Computed values

At the vdW-DF2 level, Cd8La2LiZn (space group Pmm2) shows a mean density of states in a window of roughly ±0.4 eV centred on E_F of 0.538 states/eV per atom.

At the PET-MAD-S 1.6 (machine-learned potential) level, Sb substituting for Se (next to 1 Hg and 3 Mg) in MgHgSe2 (space group Pmn21) (1 in 16) shows a substitutional energy of 2.72 eV.

According to rVV10, a Rh substitutional on Te (RhTe) (site 2 of 3) in alpha-As₂Te₃ (space group C2/m) (substituted fraction x = 1/18) has an a of 13.67 Å, a cell parameter along the b axis of 4.121 Å, a c lattice constant of 10.54 Å, a mean distance between the dopant and its 5 nearest neighbours of 2.629 Å and an atomic volume change ΔΩ/Ω_0 of -4.035 %.

According to rVV10, a nanosheet of monoclinic Nb₂S₆W (space group C2/m) (1 layer thick) (remark: doubtful) has a mean density of states in a window of roughly ±0.2 eV centred on E_F of 0.411 states/eV per atom.

According to GGA-PBEsol, a Se substitutional on B (SeB) in orthorhombic BNi (space group Cmcm) (substituted fraction x = 1/12) has a mean density of states in a window of roughly ±0.4 eV centred on E_F of 0.409 states/eV per atom.

At the MS-PBEl level, a Li substitutional on Ta (LiTa) in D022 Al₃Ta (space group I4/mmm) (substituted fraction x = 1/9) shows a mean density of states in a window of roughly ±0.4 eV centred on E_F of 0.212 states/eV per atom.

At the HSE level, the (010) surface of Ba2CN2Br2 (space group C2/m) (6.9 Å film) shows a surface energy γ of 0.31 J m-2.

At the BEEF-vdW level, a neutral Nb vacancy defect (VNb) (site 3 of 3) in monoclinic C₆Nb₅Ti (space group C2/m) (supercell size: 36 atoms, reference: pure elements) (remark: doubtful: it includes the strain energy of another functional's geometry) shows a formation energy E_f of 4.92 eV.

According to HSE, triclinic Co₂Cu₆Pd₃Pt₅ (space group P1) has a net spin moment of 0.34 μ_B/atom.

According to DFT-LDA, Zr substituting for Ti in Ti2Ni3Si4 (space group P21/c) (1 in 8) has a mean density of states in a window of roughly ±0.4 eV centred on E_F of 0.469 states/eV per atom.

According to DD-RSH-CAM, tetragonal Ga₂GeMgN₄ (space group I4̄2m) has a calculated largest E_g near the Fermi energy of 4.031 eV and a calculated occupied-unoccupied gap of 4.031 eV.

According to GGA-PBEsol, the (111) cubic NNi₆Pd₂ surface (space group Fm3̄m) (t_film = 8.4 Å) has a work function φ of 5.28 eV.